formula	system	functional	remark	result
oxygen vacancy with incorporated nitrogen near the interface between amorphous HfO2 and the amorphous In3GaZn2O8 beneath it	z = 0.1 Å into amorphous HfO2, with z = 0 at interface 1	HISS	one site in one model; a lower state of another sort isn't counted; a lower structure may be missing; includes a wider rearrangement of the stack; not checked against measurements	nitrogen binding energy (positive when bound, relative to the free atom) for EF at the top of the valence band of amorphous In3GaZn2O8 7.46 eV
V_O–N complex near the Al2O3/Al0.25Ga0.75N(0001) interface	0.8 Å deep in a-Al2O3 on Ga-face Al0.25Ga0.75N (0001), interface 1	HSE06 hybrid DFT	one site in one model; a nearby site is lower; a lower state of another sort isn't counted; a lower structure may be missing; a lower electronic state wasn't relaxed; not checked against measurements	nitrogen binding energy referenced to the free atom (Fermi energy at the Al0.25Ga0.75N valence-band maximum, positive if favourable) 2.55 eV
oxygen vacancy with incorporated nitrogen near the interface between amorphous Al2O3 and the amorphous InGaZnO4 beneath it	z = 5.1 Å into amorphous Al2O3, with z = 0 at interface 2	HSE06 hybrid DFT	one site in one model; includes a wider rearrangement of the stack; a lower structure may be missing; the defect moves or rebonds away from this site; an unsure charge correction; not checked against measurements	nitrogen binding energy (positive when bound, relative to the free atom) for EF at the top of the valence band of amorphous InGaZnO4 7.77 eV; binding energy Eb referenced to an isolated N atom, positive for a bound state, for the Fermi level at the middle of the amorphous InGaZnO4 band gap 3.83 eV
oxygen vacancy with incorporated nitrogen near the interface between amorphous HfO2 and the amorphous SiO2 beneath it	z = 2.7 Å into amorphous HfO2, with z = 0 at interface 1	r2SCAN meta-GGA	one site in one model; includes a wider rearrangement of the stack; a lower structure may be missing; not checked against measurements	binding energy Eb referenced to an isolated N atom, positive for a bound state, for the Fermi level at the middle of the amorphous HfO2 band gap 4.64 eV